{"formula": "AsHSr", "sg": "P2₁/m", "xc": "DFT-r2SCAN", "hole conductivity effective mass (directional harmonic mean) [m₀]": 0.294}